Calculated properties

At the r2SCAN + SOC level, C8H13CdCl2N5O4 (P-1) shows a r²SCAN energy gap with spin-orbit interaction of 3.66 eV.
According to r2SCAN + SOC, Ba3TeO6 (R-3) has a r²SCAN energy gap with spin-orbit interaction of 4.21 eV.
At the r2SCAN + SOC level, BaZnSiS4 (Fdd2) shows a r²SCAN energy gap with spin-orbit interaction of 3.43 eV.
At the r2SCAN + SOC level, Mg3Hf2ZrN6 (C2/m) shows a r²SCAN energy gap with spin-orbit interaction of 1.50 eV.